DFT results

Calculations on La2AsN in Fd-3m with r²SCAN yield a heat of formation of -1.56 eV per atom.
Calculations on Sb4N6S in Pnnm with r²SCAN yield a heat of formation of 0.86 eV per atom.
With LDA, we obtain for Ba2CdO3 in Pnma (remark: doubtful: it includes the strain energy of another functional's geometry) a heat of formation of -2.31 eV per atom.
With HSE06, we obtain for Ta2Nb2CN in P3m1 (remark: doubtful: it includes the strain energy of another functional's geometry) a heat of formation of -0.85 eV per atom.
Calculations on C8H5ClN2O6 in P-1 with rVV10 yield a heat of formation of -0.30 eV per atom.
Calculations on Ba4Pt in Pm-3m with PBEsol yield a heat of formation of -0.35 eV per atom.
Calculations on Mn2HfZr2S8 in C2/m with OFR2 (remark: doubtful: it includes the strain energy of another functional's geometry) yield a heat of formation of -1.40 eV per atom.
With MS2, we obtain for Ta3MoC4 in Pm-3m a heat of formation of -0.38 eV per atom.
Calculations on RuCo3 in P-6m2 with PET-OMat-S (machine-learned potential) yield a heat of formation of 0.11 eV per atom.
Calculations on CaAgBi in P6_3mc with r²SCAN yield a heat of formation of -0.65 eV per atom.
With PBEsol, we obtain for PInO3 in Pnma a heat of formation of -1.69 eV per atom.
As measured, PtO (P42/mmc) has a formation enthalpy of -71.6 kJ/mol (298 K). Calculations on PtO in Fm-3m with LDA (remark: doubtful: it includes the strain energy of another functional's geometry) yield a heat of formation of 0.39 eV per atom.